| Crystal | Symmetry | Case | Functional | Result |
|---|---|---|---|---|
| Pt5PdGe2Si | Amm2 | (010) face, 11.4 Å slab | PBEsol | work function 5.0 eV |
| Li4Sr4BiSb3 | I4mm | - | HSE06 | bulk modulus B 35 GPa |